Computed values

crystal	space group	theory	result
MgPd₅As	P4/mmm, No. 123	r2SCAN-L	DOS near EF (about ±0.2 eV) 0.347 states/eV per atom
BaLaIn₂	P4/mmm, No. 123	PBEsol	DOS near EF (about ±0.2 eV) 0.718 states/eV per atom; average vF 3.881 10⁵ m/s; G_Hill 18.54 GPa; Hill Young's modulus EH 47.67 GPa; elastic modulus C11 46.87 GPa; elastic modulus C12 30.57 GPa